Within DFT (r2SCAN), Lu substituting for Sn in CZTS (space group I-42m) (site fraction 1/4) is found to have a substitutional energy of -3.23 eV. P substituting for O in pyrite-type lead dioxide (site fraction 1/16) was studied in hybrid DFT (HSE06) (remark: doubtful: it includes the strain energy of another functional's geometry), where its substitutional energy equals 1.73 eV. Within DFT (r2SCAN), Pb substituting for Al in AlSi2Ta5 (space group Fmmm) (site fraction 1/4) is found to have a substitutional energy of 2.14 eV. B substituting for Ga in zinc-blende gallium phosphide (space group F-43m) (site fraction 1/27) was studied in hybrid DFT (HSE06), where its substitutional energy equals 1.44 eV. I substituting for S (site 1 of 6) in S3SeVW (space group P3m1) (site fraction 1/18) was studied in HSE06+D3(BJ) (remark: doubtful: the cell isn't fully relaxed), where its substitutional energy equals 1.93 eV. Co substituting for Mg in trirutile magnesium tantalate (site fraction 1/4) was studied in hybrid DFT (HSE06), where its substitutional energy equals 2.65 eV. Pt substituting for Si in InSiTe3 (space group P-31m) (site fraction 1/6) was studied in r2SCAN+rVV10 (remark: doubtful), where its substitutional energy equals 0.65 eV. Within SG4, P substituting for S in Y6CuSe3S2 (space group C2/m) (1 in 8) (remark: doubtful: it includes the strain energy of another functional's geometry) is found to have a substitutional energy of 0.69 eV. Se substituting for Si (site 2 of 2) in pseudowollastonite-type strontium metasilicate (site fraction 1/6) was studied in DFT-PBEsol, where its substitutional energy equals 7.69 eV. Si substituting for O (site 1 of 5) in triclinic CaGe2O5 (site fraction 1/20) was studied in DFT-PBEsol, where its substitutional energy equals 5.19 eV. Li substituting for Zn (site 1 of 2) in CdMgO6Zn4 (space group P3) (site fraction 1/12) was studied in MACE-MPA-0 (machine-learned potential), where its substitutional energy equals -0.35 eV. Hg substituting for Ga in Zr6GaBi (space group Pm-3) (1 in 4) was studied in DFT (LDA) (remark: doubtful: it includes the strain energy of another functional's geometry), where its substitutional energy equals 0.06 eV. Within DFT (r2SCAN), Zn substituting for Cu (site 2 of 2) in Cu2I3 (space group Cc) (1 in 12) is found to have a substitutional energy of -1.30 eV. Within PET-OMAD-S (machine-learned potential), Te substituting for P (next to 3 Al and 1 In) in In5AlP2As4 (space group P3m1) (1 in 8) is found to have a substitutional energy of -0.06 eV. Within DFT-PBEsol, Sn substituting for Al in AlMgY2 (space group P4/mmm) (site fraction 1/8) is found to have a substitutional energy of -0.91 eV. Pb substituting for In in AlGaIn2Te4 (space group I-42m) (site fraction 1/8) was studied in optB88-vdW (remark: doubtful: the cell's symmetry or starting geometry may have kept it from a lower structure), where its substitutional energy equals 0.36 eV.